* an O vacancy in amorphous InGaZnO4 of low density (5.53 g/cm³), 168-atom sample no. 6, Fermi level at the conduction band minimum, against ½O2: DFT-HSE06 (remark: a learned potential made the glass; not checked against measurements) ΔE_f(min) + ΔE_m(long-range) for charge state +2 3.73 eV
* methylated amorphous SiO2 (a model of SiOCH), with 2.8 Si-CH3 and 1.4 OH per nm², reaction PH2(tBu) → C4H10P* + H* (by P-H scission, with the H going to the surface's O, opening one of the surface's Si-O bonds; PH2(tBu) = (tert-butyl)phosphine), 1.45 nm² cell: r2SCAN+rVV10 (remark: this method missed its lab check on barriers; one patch of a glass that a learned potential made; the slab may have a lower form) surface reaction barrier starting from the adsorbed state 2.98 eV, transition-state energy relative to the separated reactants 2.32 eV